At the r2SCAN+rVV10 level, P63/mmc Dy(10-11) on Pmc21 InGaN2(010) [wurtzite (10-10)] shows a shortest distance across of 2.32 Å and an interface dipole of -0.65 eV.

At the r2SCAN+rVV10 level, Pnnm Pd2B(010) on Pnma GeSe(100) shows a shortest distance across of 2.47 Å and an interface dipole of 0.38 eV.

According to r2SCAN+rVV10, Cmcm ZrSi(010) on P-4m2 InGaP2(001) [zincblende (100)] has a shortest distance across of 2.28 Å and an interface dipole of 0.19 eV.

At the r2SCAN+rVV10 level, a tetragonal MoSi₂ (001)/CaFe2O4-type SrY₂O₄ (001) junction shows a shortest distance across of 1.66 Å and an interface dipole of 1.80 eV.

At the r2SCAN+rVV10 level, a fcc Pt (111)/hexagonal InN (0001)A junction shows a shortest distance across of 1.96 Å and an interface dipole of 0.75 eV.

At the r2SCAN+rVV10 level, a tetragonal Hf₃Si₂ (100)/rhombohedral CaCN₂ (01-12) junction shows a shortest distance across of 2.18 Å and an interface dipole of 0.99 eV.

According to r2SCAN+rVV10, I4/mcm CuAl2(101) on Pna21 MgSiN2(100) has a shortest distance across of 1.85 Å and an interface dipole of 0.71 eV.

At the r2SCAN+rVV10 level, a hexagonal LaCu₂ (0001)/monoclinic V₂O₅ (001) junction shows a shortest distance across of 2.31 Å and an interface dipole of -4.25 eV.

At the r2SCAN+rVV10 level, a tetragonal V₈N (110)/rock-salt NiO (100) junction shows a shortest distance across of 1.88 Å and an interface dipole of 0.20 eV.

According to r2SCAN+rVV10, a cubic TiRu (110)/cubic CdS (110) junction has a shortest distance across of 2.44 Å and an interface dipole of 0.40 eV.

According to r2SCAN+rVV10, a cubic LaSb (100)/tetragonal NdOBr (001) junction has a shortest distance across of 3.65 Å and an interface dipole of 0.18 eV.

At the r2SCAN+rVV10 level, a β-W (111)/trigonal BaMg₂Sb₂ (0001) junction shows a shortest distance across of 2.70 Å and an interface dipole of 1.37 eV.